Task: estimate the BEEF-vdW result for YGe2 (space group Cmcm).
Answer: density of electronic states g(E) within roughly 0.2 eV on either side of the Fermi level 0.445 states/eV per atom

Q: What does HSE12s give for Ag3Bi2 (space group C2/m)?
A: The density of electronic states g(E) within roughly 0.2 eV on either side of the Fermi level is 0.340 states/eV per atom.

Task: estimate the HISS+SOC result for Mg₃NbAu₄ (space group P4/mmm) ((001)-plane biaxial strain: +2%, cell clamped out of plane).
Answer: density of electronic states g(E) within roughly 0.2 eV on either side of the Fermi level 0.353 states/eV per atom

Q: What does GGA-PBEsol give for CaLiGa₃ (space group I-4m2)?
A: The density of electronic states g(E) within roughly 0.2 eV on either side of the Fermi level is 0.355 states/eV per atom, the polycrystalline shear modulus in the Voigt-Reuss-Hill approximation is 34.34 GPa, the Young's modulus (Voigt–Reuss–Hill average) is 84.27 GPa, the elastic stiffness constant C11 is 96.21 GPa, the elastic stiffness constant C12 is 18.30 GPa and the elastic stiffness constant C13 is 35.06 GPa.

Q: What does GGA-PBEsol give for L12 PdCu₃ (uniaxial [111] strain of -3%)?
A: The density of electronic states g(E) within roughly 0.2 eV on either side of the Fermi level is 0.342 states/eV per atom, the average band velocity magnitude at E_F is 7.190 10⁵ m/s, the strain-induced change in total energy is 8.020 meV atom⁻¹ and the uniaxial stress (tension positive) is -7.110 GPa.

Q: What does rSCAN give for CaMgPd2Si2 (space group P-3m1)?
A: The density of electronic states g(E) within roughly 0.2 eV on either side of the Fermi level is 0.392 states/eV per atom.

Q: What does vdW-DF-C09 give for V₃MoCo₃Al (space group P-6m2)?
A: The density of electronic states g(E) within roughly 0.2 eV on either side of the Fermi level is 1.094 states/eV per atom.

Q: What does HSE03 give for Mn₃Pt₄Cu (space group P4/mmm) (remark: not the ground state; doubtful: it relaxed to a cell whose proportions differ from the given one's by over 8%)?
A: The density of electronic states g(E) within roughly 0.2 eV on either side of the Fermi level is 0.224 states/eV per atom, the degree of spin polarisation around E_F is -13.47 % and the largest local spin magnetic moment μ_spin is 4.382 μ_B.

Task: estimate the vdW-DF-C09 result for LaNi4Al3 (space group R-3m).
Answer: density of electronic states g(E) within roughly 0.2 eV on either side of the Fermi level 0.580 states/eV per atom

Q: What does SCAN give for Hg8Ag (space group I4/mmm)?
A: The density of electronic states g(E) within roughly 0.2 eV on either side of the Fermi level is 0.287 states/eV per atom.

Task: estimate the MS-PBEl result for LaFeIrSn₂ (space group I-4m2) (remark: not the ground state).
Answer: density of electronic states g(E) within roughly 0.2 eV on either side of the Fermi level 0.598 states/eV per atom, degree of spin polarisation around E_F 16.67 % and largest local spin magnetic moment μ_spin 2.597 μ_B

Task: estimate the r²SCAN+D3(BJ) result for CdGaBiTe (space group R3m).
Answer: density of electronic states g(E) within roughly 0.2 eV on either side of the Fermi level 0.029 states/eV per atom